{"compound": "silicon (001) (clean, 2x1 reconstruction)", "system": "band of the antisymmetric Si-H stretch of SiH2 bonded to C and Si (one mode per cell) at the reacting site after the step Si2H6(g) → Si2H5* + H* (at the two atoms of one dimer (bare Si and bare C)), supercell cross-section 2.4 nm²", "method": "r2SCAN+rVV10", "remark": "the product may have lower forms", "mean length of the bonds involved in the stretch [Å]": 1.488, "Cartesian interatomic force constant along the bond [eV/Å²]": 16.1}
{"compound": "(101) surface of α-cristobalite SiO2 with 4.9 Q³ silanols/nm²", "system": "band of the O-H stretch of hydrogen-bonded OH bonded to Si (the 2nd highest in wavenumber of 3 such; one mode per cell) at the reacting site after the step O-H* + Si(nPr)(OMe)3 → O-Si(nPr)(OMe)2* + MeOH, supercell cross-section 1.6 nm²", "method": "r2SCAN+rVV10", "remark": "the product may have lower forms", "mean length of the bonds involved in the stretch [Å]": 0.973, "Cartesian interatomic force constant along the bond [eV/Å²]": 43.7, "hydrogen-bonding distance r(H···O) [Å]": 1.84}